Simulation summary

[r2SCAN shifted to the HSE06 gap] SrCdPF in P4/nmm: computed offset of the absorption onset above the band gap = 0.03 eV, direct absorption onset at α = 10 μm⁻¹ = 2.78 eV, 589 nm absorption coefficient due to k-conserving transitions = 1.8 per μm, ideal solar cell efficiency η (thickness L = 0.5 μm, direct absorption) = 20.9 %
[r2SCAN+rVV10 shifted to the HSE06 gap] Rb2CaCeSe4 in P2/m: computed offset of the absorption onset above the band gap = 0.43 eV, direct absorption onset at α = 10 μm⁻¹ = 2.62 eV, 589 nm absorption coefficient due to k-conserving transitions = 0.29 per μm, ideal solar cell efficiency η (thickness L = 0.5 μm, direct absorption) = 15.2 %